First-principles data

RPBE gives a 2-atom copper nucleus on the clean TiN(100) surface (no reaction with the surface) (remark: the same calculation in r2SCAN+rVV10 missed its lab check) an energy of the heaped or upright form less the flat-lying form of -0.09 eV.

r²SCAN-D4//ωB97X-D3(BJ) gives gaseous CuCp(thf) (name: (cyclopentadienyl)(tetrahydrofuran)copper) (remark: not checked against measurements) a VIE of 6.69 eV.

r²SCAN+rVV10//rev-vdW-DF2 gives the (102) face of PtSi (Pnma) (outer planes as cut: Si/Si/Pt/Si at depths of 0.0/0.1/0.3/0.4 Å, axes: 5.7 × 3.6 × 6.0 Å) (remark: not checked against measurements) a work function φ of 5.13 eV. In experiments on PtSi (Pnma), the work function is 4.97 eV.

B3LYP-D4/C-PCM gives the fourth transition state in the aqueous cleavage of the Hf-O bond of HfF3-OSi(OH)3 (a cluster model of a silicate of Hf) by HF (3 further explicit waters, etchant at 1 mol/L, a path on which the metal first binds the new group; at this point: Hf-O breaks) a distance between the central Hf and the leaving O of 2.810 Å and an abs(ν_imag) of 108 cm^-1.

r2SCAN meta-GGA predicts that the complex formed by a Mg atom occupying a Zn lattice site and a Sn atom occupying a Ga lattice site in ZnGaInO4 (P2/m) (host with row-type Ga–Zn order, defect in charge state q = +1) has a net Bader charge of one oxygen atom located 3.5 Å from the center of the defect, for the lower-valued of 2 kinds of site there of -1.38 e, a Bader charge on a single O atom at 3.5 Å from the defect centre, the higher of 2 distinct values there of -1.29 e, a Bader charge of one Ga atom 3.6 Å from the defect center of 1.92 e, a Bader charge of one Zn atom 3.6 Å from the defect center of 1.33 e and a ⟨q_Bader⟩ over 2 Ga atoms at 4.3 Å from the defect centre of 1.92 e.

HSE06 (partly with r²SCAN force constants) + T-matrix and Boltzmann transport gives a Ce atom occupying an Al lattice site in alpha-Al2O3 (R-3c) (defect charge +1, conc. 1E20 cm-3, w/o free-carrier scattering, directional avg.) (remark: the same calculation in r2SCAN missed its lab check on dopants that give free carriers; the defect's scattering is probably a little low; may not be converged in the phonon mesh) a phonon thermal conductivity degradation (T = 300 K) of 34 % and a defect-induced thermal resistivity at 300 K of 14 m K/kW.

r²SCAN+rVV10 predicts that tricarbonyl(trimethylenemethane)ruthenium adsorbed on a full inhibitor layer of 1,2,4-triazole (bound by triazole + OH* → C2H2N3* + H2O; 3.4 per nm²), less one molecule per cell, on OH-terminated amorphous SiO2 (4.1 OH nm⁻²) (1.45 nm² supercell) (remark: not checked against measurements; one patch of a glass that a learned potential made; the slab has a lower form) has a molecular adsorption energy, E(surface + molecule) − E(surface) − E(molecule) of -0.66 eV.

r2SCAN meta-GGA predicts that an O atom (bonded to 2 In and 2 Zn; 3.46 Å from the defect) at an O vacancy (charge 0; the missing O was bonded to 4 Zn; nearest metals Zn at 1.7 Å, Zn at 1.9 Å, Zn at 2.1 Å, Zn at 2.8 Å and Zn at 2.9 Å) in indium zinc oxide (amorphous, 1 In per 5 Zn) (remark: such values missed their lab check; a learned potential made the glass; it may ionize in a larger cell) has a ¹⁷O quadrupolar coupling constant C_Q of 1.89 MHz and an electric-field-gradient (EFG) asymmetry η of 0.52.